Computed values

Q: What does ωB97M-V/SMD//B3LYP-D4 with no outer waters give for the [MoOF(OH)₂(H₂O)₂] species in an aqueous medium (distorted O_h, 2S+1 = 2)?
A: The spin population on Mo is 0.97.